Calculated properties

A nitrogen interstitial defect complexed with a nitrogen interstitial defect in monoclinic hafnium oxide (space group P2<sub>1</sub>/c) (most favourable atomic arrangement for each defect charge) was studied in HSE06 (remark: not checked against measurements), where its (+4/+2) charge transition level above the VBM at -1.5% hydrostatic volume change equals 1.065 eV, its (+4/+2) charge transition level above the VBM at +1.5% hydrostatic volume change equals 1.017 eV, its defect level E(+4/+2) − E<sub>v</sub>, (001) biaxial strain of -2% equals 0.998 eV, its defect level E(+4/+2) − E<sub>v</sub>, (001) biaxial strain of +2% equals 1.139 eV, its defect level E(+4/+2) − E<sub>v</sub>, uniaxially stressed along [100] to -1% strain equals 1.026 eV and its defect level E(+4/+2) − E<sub>v</sub>, uniaxially stressed along [100] to +1% strain equals 1.042 eV.
Within HSE06, titanium at the silicon position in 4H-silicon carbide (most favourable atomic arrangement for each defect charge) (remark: not checked against measurements) is found to have a (0/-1) charge transition level above the VBM at -1.5% hydrostatic volume change of 3.059 eV, a (0/-1) charge transition level above the VBM at +1.5% hydrostatic volume change of 2.956 eV, a defect level E(0/-1) − E<sub>v</sub>, (001) biaxial strain of +2% of 2.766 eV, a thermodynamic transition level (0/-1) relative to the valence band maximum, uniaxial stress along [100] giving -1% strain, energetically preferred orientation of 2.952 eV and a thermodynamic transition level (0/-1) relative to the valence band maximum, uniaxial stress along [100] giving +1% strain, energetically preferred orientation of 2.928 eV.